DFT (r2SCAN) run on CaCu2Sn2 (No. 139) finished: DOS within ~0.2 eV of EF = 0.310 states/eV per atom
rev-vdW-DF2 run on SnZrSe2Te2 (No. 8), -1.2% biaxial strain in the (100) plane finished: DOS within ~0.2 eV of EF = 0.296 states/eV per atom, elastic strain energy = 2.403 meV/atom, avg. in-plane stress (+ = tension) = -1.098 GPa
rMS-RPBEl run on RuIrNi3Al5 (No. 99), +3% biaxial strain in the (001) plane, other dimensions held finished: DOS within ~0.2 eV of EF = 0.407 states/eV per atom
MVS run on V4N (No. 221) finished: DOS within ~0.2 eV of EF = 1.167 states/eV per atom
DFT-PBEsol run on AgCu2Sn5 (No. 8) finished: DOS within ~0.2 eV of EF = 0.404 states/eV per atom
WC run on TiCoPtAl (F-43m) finished: DOS within ~0.2 eV of EF = 0.745 states/eV per atom, average electron speed at the Fermi level = 2.176 10⁵ m/s, spin polarization near the Fermi level = -11.22 %, largest local magnetic moment (spin contribution) = 1.308 μB
DFT (LDA) run on ordered Ti1.5Hf1.5C2 (No. 156) finished: DOS within ~0.2 eV of EF = 0.411 states/eV per atom
DFT-PBEsol run on MgPtAu6 (No. 139) finished: DOS within ~0.2 eV of EF = 0.312 states/eV per atom, GH = 29.30 GPa, Young's modulus E in the Hill approximation = 82.99 GPa, C11 = 194.6 GPa, C12 = 147.9 GPa, C13 = 154.0 GPa
BEEF-vdW run on NbCdI4 (No. 12) finished: DOS within ~0.2 eV of EF = 0.778 states/eV per atom
DFT (r2SCAN) run on Mg3La3Pt2Pd (No. 189), +0.5% biaxial strain in the (0001) plane finished: DOS within ~0.2 eV of EF = 0.721 states/eV per atom, elastic strain energy = 0.320 meV/atom, avg. in-plane stress (+ = tension) = 0.369 GPa
rev-vdW-DF2 run on YRu2Cd3 (No. 191) finished: DOS within ~0.2 eV of EF = 1.067 states/eV per atom
SCAN run on ordered LaAs0.8Sb0.2 (No. 139), +0.75% biaxial strain in the (001) plane finished: DOS within ~0.2 eV of EF = 0.054 states/eV per atom
DFT (LDA) run on BaAu2Al2 (No. 129), at 0.5 GPa finished: DOS within ~0.2 eV of EF = 0.613 states/eV per atom
DFT-PBEsol run on orthorhombic SrMoO3, +6.75% shear strain between [100] and [001] finished: DOS within ~0.2 eV of EF = 0.406 states/eV per atom, elastic strain energy = 19.20 meV/atom, τ = 7.189 GPa
SOGGA run on Ni2AuSn (No. 38) finished: DOS within ~0.2 eV of EF = 0.692 states/eV per atom
DFT-PBEsol run on Hf3Sn (No. 223), on the lattice of Ta3Sn finished: DOS within ~0.2 eV of EF = 1.058 states/eV per atom
DFT-PBEsol run on CoNi4Al5 (No. 156), -3.6% biaxial strain in the (0001) plane finished: DOS within ~0.2 eV of EF = 0.718 states/eV per atom, spin polarization near the Fermi level = -21.52 %, largest local magnetic moment (spin contribution) = 1.101 μB, elastic strain energy = 30.08 meV/atom, avg. in-plane stress (+ = tension) = -11.37 GPa
DFT (LDA) run on TiTaNb3 (Fmm2) finished: DOS within ~0.2 eV of EF = 1.635 states/eV per atom
OFR2 run on Y6Ga2CN (No. 123) finished: DOS within ~0.2 eV of EF = 0.310 states/eV per atom
hybrid DFT (HSE06) run on Fe6InSi (R-3m), spins ferromagnetic finished: DOS within ~0.2 eV of EF = 0.311 states/eV per atom, spin polarization near the Fermi level = -34.38 %, largest local magnetic moment (spin contribution) = 2.837 μB
rev-vdW-DF2 run on TiPtTe4 (P2/m) finished: DOS within ~0.2 eV of EF = 0.647 states/eV per atom
WC run on Dy2Pt5Si2 (No. 123) (remark: doubtful) finished: DOS within ~0.2 eV of EF = 4.193 states/eV per atom
hybrid DFT (HSE06) run on C15 LaNi2 (No. 227) finished: DOS within ~0.2 eV of EF = 0.426 states/eV per atom
DFT (LDA) run on CdCoO2 (No. 129) (remark: not the ground state) finished: DOS within ~0.2 eV of EF = 0.986 states/eV per atom, spin polarization near the Fermi level = -75.12 %, largest local magnetic moment (spin contribution) = 2.522 μB